First-principles data

Calculations on the reaction Ru(chd)(CO)3* + O* → Ru(cyclo[CH2CHCHCHCHCH])(CO)3* + OH* on Ru(10-11) (chd: 1,3-cyclohexadiene) with RPBE//rev-vdW-DF2 (remark: a lower path, on which other bonds change too, may exist) yield an E_a relative to separately adsorbed reactants of 1.74 eV.